DFT results

Calculations on a boron–phosphorus defect pair (B_Si–P_Si) in sinoite (Si2N2O) (charge -1, spin 1/2, about C1 symmetry, nucleus: Si with 1 O at 1.63 Å and 3 N at 1.71 to 1.74 Å, 3.16 Å from the atom with the most spin) with DD-PBE0 on HSE06 geometries (remark: this charge is never the stable one) yield a N↑ − N↓ in the atom's Voronoi cell of 0.020 electrons.
With HISS, we obtain for As on Ga's site with added H near the interface of Al2O3 on cation-terminated In0.5Ga0.5As(001) (in the In0.5Ga0.5As layer, 9.3 Å from its lower cation-terminated (001) boundary with Al2O3 (interface 2)) (remark: one site in one model; one charge is only metastable; the passivant doesn't stay bonded at the defect; the same calculation in HSE06 missed its lab check) a (+1/0) charge transition level above the VBM of In0.5Ga0.5As of 0.92 eV and a (+1/-1) charge transition level above the VBM of In0.5Ga0.5As of 0.87 eV.
Calculations on Ni at the Σ19 (331)[1-10] symmetric tilt grain boundary in fcc Cu (0.9 solute atoms per nm²) with PBEsol (remark: the same calculation in r2SCAN missed its lab check; the solute's site lies off the boundary plane) yield a minimum segregation energy over all sites, relative to the most stable bulk Cu site (negative if bound) of -0.04 eV.
With r2SCAN, we obtain for a Zn atom (bonded to 4 O at 1.87 to 2.15 Å) in a-In–Ga–Zn–O with cation ratio In:Ga:Zn = 2:3:1 (pristine structure from quench run 8) (remark: such values missed their lab check; a learned potential made the glass) a C_Q (e²qQ/h) of ⁶⁷Zn of 34.2 MHz and an electric-field-gradient (EFG) asymmetry η of 0.53.
Calculations on (Be, Ge)-codoped AlN in the rocksalt structure (12.5% and 12.5% of cation sites, respectively) (unstressed, disorder represented by a single Al36Be6Ge6N48 quasirandom cell) with LDA (remark: not checked against measurements) yield an a-axis lattice constant of 4.011 Å.
Calculations on amorphous indium gallium zinc oxide (In:Ga:Zn = 5:1:6 in atomic ratio) with interstitial oxygen (at a site where it rests at charge 0 as a peroxide ion, with O bonded to Ga at 1.88 Å, In at 2.37 Å, and O bonded to Zn at 2.01 Å, Zn at 2.12 Å, In at 2.36 Å, Fermi level at the conduction band minimum, against ½O2) with HSE06 (remark: a learned potential made the glass; not checked against measurements, and a related check on crystals missed; a single hole may be bound too weakly; one site in one model; includes a lasting rearrangement of the glass) yield an E_f (q = -1) of 0.40 eV.
Calculations on the iridium interstitial (Ir_i) in sapphire (Al2O3) (charge +2, spin 1/2, about Ci symmetry, nucleus: Al with 6 O at 1.81 to 2.09 Å, 2.87 Å from the atom with the most spin, mean of 2 alike) with PBEsol on HSE06 geometries yield a ²⁷Al nuclear quadrupole coupling constant (NQCC) of 2.77 MHz and a N↑ − N↓ in the atom's Voronoi cell of -0.001 electrons.
With r2SCAN, we obtain for an O atom (bonded to 1 In and 3 Zn; 3.34 Å from the defect) at an O vacancy with one H 2.1 Å away (charge -1; as H on metal; the missing O was bonded to 2 In and 2 Zn; the metals nearest to the vacant site are Zn at 1.7 Å, In at 2.0 Å, Zn at 2.3 Å, In at 2.6 Å and Zn at 2.6 Å) in In-Zn-O in the amorphous phase (In:Zn at. ratio 1:3) (remark: such values missed their lab check; a learned potential made the glass; it may ionize in a larger cell; metals trap two of the electrons, and in HSE06 such forms are almost never as stable as charge +1) a ¹⁷O quadrupolar coupling constant C_Q of 2.54 MHz and an electric-field-gradient (EFG) asymmetry η of 0.74.